PtTe5 in P-3m1 | r²SCAN+D4 | formation energy: -0.15 eV/atom
RaSi5PN9 in No. 9 | DFT-r2SCAN | formation energy: -1.22 eV/atom
Y4Al2O9 in No. 14 | DFT-r2SCAN | formation energy: -3.70 eV/atom
PbTiO4 in No. 15 | r²SCAN+rVV10 | formation energy: -2.14 eV/atom
K2TlGaTe4 in No. 121 | r²SCAN+rVV10 | formation energy: -0.74 eV/atom
LiSr5GdMg5O12 in P-1 | DFT-r2SCAN | formation energy: -2.91 eV/atom
AgPdF4 in No. 12 | DFT-r2SCAN | formation energy: -1.40 eV/atom
TiCuSi in P-62m | DFT-r2SCAN | formation energy: -0.55 eV/atom
Mg2CoNiIr2 in No. 63 | DFT-r2SCAN | formation energy: -0.25 eV/atom
Li8ThO6 in No. 148 | DFT-r2SCAN | formation energy: -2.37 eV/atom
In2Cr3Cl8 in No. 164 | r²SCAN+rVV10 | formation energy: -1.24 eV/atom
ordered Mg0.5Zn0.5Se in No. 31 | r²SCAN+rVV10 | formation energy: -1.13 eV/atom
Sr2La2CoFeO8 in No. 38 | DFT-HSE06 | formation energy: -2.67 eV/atom
AsON in No. 24 | r²SCAN+rVV10 | formation energy: -0.25 eV/atom
La2NiCl4 in No. 87, spin-restricted | r²SCAN+rVV10 | formation energy: -1.98 eV/atom
Ni8Al2Si in No. 65 | DFT-r2SCAN | formation energy: -0.45 eV/atom